Within RPBE//rev-vdW-DF2, the reaction Zr(CH3NCH2)* → Zr* + CH3NCH2* on Al-terminated D023-ZrAl3(110) is found to have a forward activation barrier from the adsorbed reactant of 1.11 eV.
The reaction Si-Si + HCl → Si-Cl + H-Si of one molecule with one Si-Si bond in a-SiOₓ (x = 1.5, Si44O66 model) (molecule next to the bond, unreacted, typical Si–Si bond of 2.37 Å (attacked Si: 3 O, 1 Si, leaving Si: 2 O, 2 Si at 99°, 109°, 117° to the bond)) was studied in r²SCAN+rVV10 (remark: the glass is a bond-switching model), where its Bader charge on Si at the site of attack equals 2.25 e, its partial charge (Bader) on the leaving Si equals 1.93 e, its net atomic charge of the molecule's Cl from Bader analysis equals -0.44 e and its Bader charge of the transferred hydrogen equals 0.42 e.
gaseous CI (name: iodomethylidyne radical) was studied in G0W0@ωB97X-D3(BJ)//ωB97X-D3(BJ) (remark: not checked against measurements), where its EB of occupied level 7 (numbered from the HOMO, degenerate levels grouped) equals 17.3 eV, its EB of occupied level 8 (numbered from the HOMO, degenerate levels grouped) equals 18.3 eV, its EB of occupied level 9 (numbered from the HOMO, degenerate levels grouped) equals 23.3 eV and its EB of occupied level 10 (numbered from the HOMO, degenerate levels grouped) equals 23.7 eV.
Within HSE06 ΔSCF on r²SCAN+rVV10 geometries, an O atom (bonded to C and Hf, and to Al of the surface) of intact adsorbed Hf(MeCp)2Me(OMe) on a-Al2O3 (7.2 OH/nm²) (adsorbed at an areal density of 0.45/nm²) (remark: its lab check passed, but had no case like this; one small patch, and a learned potential made the glass; the surface is metastable, as it has a lower form; a bond of the surface opens) is found to have an O 1s core-level binding energy (CLBE, from the surface's pre-adsorption vacuum level, aligned to one measured peak) of 536.70 eV and an O 1s relative binding energy (substrate line set to zero) of 0.71 eV.
Al on Hf's site next to interstitial Cu in monoclinic HfO2 [P21/c] (charge 0) was studied in DFT-r2SCAN (remark: such values missed their lab check, which had only other elements), where its initial-state Hf 4f core-level binding energy shift relative to the pristine crystal for an atom 3.1 Å from the defect center equals -0.04 eV, its initial-state Hf 4f core-level binding energy shift relative to the pristine crystal for an atom 3.3 Å from the defect center equals 0.21 eV, its initial-state Hf 4f BE shift vs. pristine bulk (one atom at 3.4 Å from the defect center, lower-valued of 2 distinct environments there) equals -0.22 eV, its initial-state ΔEB(Hf 4f) w.r.t. perfect crystal (one atom at r = 3.4 Å from defect center, higher-valued of 2 site types at this r) equals -0.08 eV, its initial-state Hf 4f core-level binding energy shift relative to the pristine crystal for an atom 3.5 Å from the defect center equals 0.01 eV and its initial-state Hf 4f core-level binding energy shift relative to the pristine crystal for an atom 3.6 Å from the defect center equals 0.15 eV.
Within ωB97X-D3(BJ), the gas-phase formation of CH3OSi(OCH3)(PH2)OCH3 and CH3OH from Si(OCH3)4 and PH3 by protonolysis is found to have a d(Si–P) of the new bond in the first product of 2.23 angstrom, a MBO(Si–P) for the new bond in the first product of 1.08, a Hirshfeld charge of Si in the first product of 0.45 e, a new H–O bond length in the second product of 0.96 angstrom and a Mayer bond order (MBO) of the newly formed H–O bond in the second product of 0.98.
the reaction Hf(MeCp)(NH3)* → Hf(MeCp)* + NH3* on Hf/N-terminated HfN(100) was studied in harmonic transition-state theory on optB88-vdW//rev-vdW-DF2 (remark: the same calculation in rev-vdW-DF2 missed its lab check on barriers), where its log10 of the forward rate constant in s⁻¹ at 200 °C equals 6.0, its log10 of the forward rate constant in s⁻¹ at 300 °C equals 7.4, its log10 of the forward rate constant in s⁻¹ at 400 °C equals 8.3 and its log10 of the reverse rate coefficient in s⁻¹ per surface site at 300 °C, for unit coverages of the reacting species equals 4.5.
An Al(C)-Mg(C) pair in diamond (carbon) (charge +1, spin 1, about C3v symmetry, nucleus: Al with 9 C at 1.78 to 2.11 Å and 1 Mg at 2.12 Å, part of the defect, 3.63 Å from the atom with the most spin) was studied in DFT-HSE06 (remark: the isotropic part lacks core polarization), where its a_iso(²⁷Al) equals -4.94 MHz and its ²⁷Al anisotropic hyperfine constant b (A∥ = a + 2b) equals 0.03 MHz.